wurtzite ZnO doped with 25% Cd on the cation sites, (0001) epitaxial film, biaxial strain of +1%, alloy modelled by one Zn$_{36}$Cd$_{12}$O$_{48}$ SQS, spatially uniform P reversal passing through hexagonal BN-like layers by r2SCAN (remark: the same calculation in r2SCAN+rVV10 missed its lab check; real films switch at far lower fields) => intrinsic coercive field for forward switching, from the steepest slope of the energy path 21.7 MV/cm, E$_c$,int from the path's maximum slope, backward direction 21.8 MV/cm
gallium-doped ZrO$_2$ in the polar Pca2_1 phase, Ga on 12.5% of cation sites with compensating V_O on 3.12% of O sites, +2% biaxially strained (111) film, disorder represented by a single Zr$_{28}$Ga$_4$O$_{62}$ SQS, concerted polarization flip via Pbcm as the oxygens pass between cations from one side of their plane to the other by PBEsol (remark: the same calculation in r2SCAN+rVV10 missed its lab check; the polar phase is strongly distorted; includes an atom's hop to another site; real films switch at far lower fields) => intrinsic coercive field for forward switching, from the steepest slope of the energy path 12.7 MV/cm, E$_c$,int from the path's maximum slope, backward direction 10.2 MV/cm
Pca2₁ Hf$_{0.5}$Zr$_{0.5}$O$_2$ with 3.12% Y on cation sites and 1.56% F on anion sites, zero stress, single Zr$_{16}$Hf$_{15}$YO$_{63}$F SQS, homogeneous polarization switching via the tetragonal phase by LDA (remark: the same calculation in r2SCAN+rVV10 missed its lab check; real films switch at far lower fields) => intrinsic coercive field for forward switching, from the steepest slope of the energy path 13.2 MV/cm, E$_c$,int from the path's maximum slope, backward direction 13.7 MV/cm
Pca2₁ Hf$_{0.5}$Zr$_{0.5}$O$_2$ with Mg on 6.25% and Nb on 12.5% of the cation sites, zero pressure, single Hf$_{13}$Zr$_{13}$Nb$_4$Mg$_2$O$_{64}$ SQS realization, uniform (no nucleation or domain walls) switching via Pbcm with through-plane O displacement past the cations by r2SCAN+rVV10 (remark: this method missed its lab check; real films switch at far lower fields) => intrinsic coercive field for forward switching, from the steepest slope of the energy path 15.1 MV/cm, E$_c$,int from the path's maximum slope, backward direction 16.5 MV/cm
La-doped wurtzite ZnO with La on 4.17% of cation sites and charge-compensating vacancies on 2.08% of cation sites, fully relaxed, one Zn$_{45}$La$_2$O$_{48}$ SQS, uniform switching through the layered hexagonal (P6_3/mmc) structure by PBEsol (remark: the same calculation in r2SCAN+rVV10 missed its lab check; real films switch at far lower fields) => intrinsic coercive field for forward switching, from the steepest slope of the energy path 19.0 MV/cm, E$_c$,int from the path's maximum slope, backward direction 19.6 MV/cm
aluminum-doped Hf$_{0.25}$Zr$_{0.75}$O$_2$ in the polar Pca2_1 phase, Al on 6.25% of cation sites with compensating V_O on 1.56% of O sites, zero pressure, single Zr$_{23}$Hf$_7$Al$_2$O$_{63}$ SQS realization, uniform (no nucleation or domain walls) switching via Pbcm with through-plane O displacement past the cations by LDA (remark: the same calculation in r2SCAN+rVV10 missed its lab check; real films switch at far lower fields) => intrinsic coercive field for forward switching, from the steepest slope of the energy path 17.6 MV/cm, E$_c$,int from the path's maximum slope, backward direction 14.9 MV/cm
wurtzite BeO doped with 16.7% Zn on the cation sites, fully relaxed, one Be$_{40}$Zn$_8$O$_{48}$ SQS, uniform switching through the layered hexagonal (P6_3/mmc) structure by r2SCAN+rVV10 (remark: this method missed its lab check; real films switch at far lower fields) => intrinsic coercive field for forward switching, from the steepest slope of the energy path 43.3 MV/cm, E$_c$,int from the path's maximum slope, backward direction 43.8 MV/cm
wurtzite ZnO doped with 8.33% Ca on the cation sites, (0001) epitaxial film, biaxial strain of +2%, alloy modelled by one Zn$_{44}$Ca$_4$O$_{48}$ SQS, spatially uniform P reversal passing through hexagonal BN-like layers by r2SCAN+rVV10 (remark: this method missed its lab check; real films switch at far lower fields) => intrinsic coercive field for forward switching, from the steepest slope of the energy path 17.2 MV/cm, E$_c$,int from the path's maximum slope, backward direction 17.2 MV/cm